Computed values

a-SiO2 (4.1 OH/nm²), reaction O-H* + SiH(NMe2)3 → O-Si(NMe2)3* + H2 (first ligand exchange), computational cell spanning 1.45 nm^2 by HSE06-D3(BJ)//r2SCAN+rVV10 (remark: one patch of a glass that a learned potential made) -> lowest unoccupied level of the slab (after the step, with any gaseous product gone, relative to vacuum) -1.16 eV